{"compound": "bare Ru(0001)", "system": "ordered monolayer of the thiol C6H6S (R-SH → RS* + ½ H2, R = phenyl), 3.97 molecules per nm², 2 per cell", "method": "r2SCAN+rVV10 on rev-vdW-DF2 geometries", "remark": "not checked against measurements; a ring has leant over, and binds through its carbons", "average reaction energy per adsorbate (uncoated surface and gas as reference, negative = favourable) [eV]": -2.79}
{"compound": "(100)-oriented Si0.5Ge0.5 with a 2×1 surface whose dimer atoms each carry one Cl", "system": "etch step (*Ge)GeCl3 → *GeCl + GeCl2(g) (GeCl2 leaving; once the site has reacted with 2 HCl), the Ge whose bonds of 2.15 Å and 2.49 Å are severed, initially bonded to Cl (2.15, 2.15, 2.16 Å) and Ge (2.49 Å), simulation cell of 1.22 nm²", "method": "HSE06-D3(BJ)//r2SCAN+rVV10", "remark": "r2SCAN+rVV10 missed its lab check on barriers; includes the strain of a crowded layer; one random arrangement of the alloy", "activation energy barrier [eV]": 1.06}